Computed values

PBEsol run on cubic tricalcium silicate (P-43m), keeping the Ca3GeO5 lattice finished: static dielectric constant κ = 14.5
r2SCAN run on Sr2OI2 (Ibam), -1% biaxial strain in the (100) plane finished: static dielectric constant κ = 10.0
LDA run on Na3ClBr2 (P-3m1), at 0.5 GPa finished: static dielectric constant κ = 5.7
PBEsol run on monoclinic Fr2K2Br3Cl (Pm) finished: static dielectric constant κ = 6.1
r2SCAN run on K2RbBiF6 (R3) finished: static dielectric constant κ = 5.9
LDA run on trigonal CsGaPH (P3m1) finished: static dielectric constant κ = 11.4
PBEsol run on Cs2OsO2F4 (C2/m), +2.4% uniaxial strain along [001], other dimensions held (remark: doubtful) finished: static dielectric constant κ = 9.3
PBEsol run on rhombohedral IGZO (R3m), under uniaxial strain of -1.5% in the [1-100] direction (remark: doubtful) finished: static dielectric constant κ = 11.5
r2SCAN run on orthorhombic Mg2ZnSSe2 (Cmc2_1) finished: static dielectric constant κ = 7.4
r2SCAN run on tetragonal Zr2SiGeO8 (I-4m2), (110) plane strained biaxially by +1% finished: static dielectric constant κ = 14.4
PBEsol run on HgGaAlS3Se (P1), -3% biaxial strain in the (010) plane finished: static dielectric constant κ = 11.4
r²SCAN+D3(BJ) run on orthorhombic RbAuS (Cmcm) finished: static dielectric constant κ = 7.6
PBEsol run on orthorhombic Mg3Zn2Se2Te3 (Imm2) finished: static dielectric constant κ = 9.2
PBEsol run on AgNb3O8 (C2/c) finished: static dielectric constant κ = 32.5
PBEsol run on monoclinic ScS2 (C2/m) finished: static dielectric constant κ = 14.7
PBEsol run on monoclinic NaRbBi2S4 (C2) finished: static dielectric constant κ = 29.6
PBEsol run on NaLuO2 (P63/mmc), -2% uniaxial strain along [1-100] finished: static dielectric constant κ = 14.5
r2SCAN run on tetragonal CuGaCl4 (I-4), under biaxial strain of +2% in the (001) plane, other dimensions fixed finished: static dielectric constant κ = 4.8
r2SCAN run on tetragonal Ga2Se2Te (I4_1md), +1% strain along the [001] axis, no transverse cell relaxation finished: static dielectric constant κ = 8.7
r2SCAN run on rhombohedral zinc oxide (R3m) (remark: doubtful) finished: static dielectric constant κ = 9.1; vs experiment: ZnO (P63mc): static permittivity = 8.33
PBEsol run on trigonal InGaAl6N8 (P3m1) (remark: doubtful) finished: static dielectric constant κ = 9.6
r2SCAN run on monoclinic Sr2Lu2Cu2Se3S3 (Cm), +3% strain along the [010] axis, no transverse cell relaxation finished: static dielectric constant κ = 15.9
r2SCAN run on rhombohedral Li3MoO3F3 (R3), (0001) plane strained biaxially by -2% finished: static dielectric constant κ = 9.0
PBEsol run on LiZnBO3 (P-1) finished: static dielectric constant κ = 9.9
r2SCAN run on Sc3AuO6 (P-1) finished: static dielectric constant κ = 18.2
PBEsol run on Sr2CdO3 (Immm) finished: static dielectric constant κ = 35.3
PBEsol run on orthorhombic red lead (Pbam), under uniaxial strain of +4.5% in the [010] direction finished: static dielectric constant κ = 29.2; vs experiment: unstrained Pb3O4 (P42/mbc): static permittivity = 17.8 (at 400 MHz)
PBEsol run on CaMg2H6 (P4/mmm) finished: static dielectric constant κ = 12.9
r2SCAN run on trigonal BaSrAl2Ga2O8 (P-3), (0001) plane strained biaxially by -0.5% finished: static dielectric constant κ = 12.8
PBEsol run on monoclinic RbKAgAs (P2_1/m) (remark: doubtful) finished: static dielectric constant κ = 11.8
r2SCAN run on tetragonal zinc telluride (P4_2/mnm) finished: static dielectric constant κ = 9.9; vs experiment: ZnTe (zincblende, F-43m): static permittivity = 10.38
PBEsol run on monoclinic YIn2AlN4 (Pm) (remark: doubtful) finished: static dielectric constant κ = 12.8